Compound & Space group & System & Theory & Remark & Result \\
\hline
ZnGaON & P3m1 & - & HSEsol & - & atomic volume 11.3 Å3/atom \\
Ti$_2$Re$_3$Al$_2$ & I4/mmm & - & r2SCAN & - & total magnetic moment per atom 0.00 Bohr magnetons per atom \\
SrSn4 & Cmcm & - & r2SCAN & - & formation enthalpy -0.29 eV per atom \\
La$_4$Re$_6$O$_{19}$ & I23 & wavelength: 633, thickness: 10 & r2SCAN & only rough, in a semimetal & intermediate principal plasma energy normalized to the largest 0.65 \\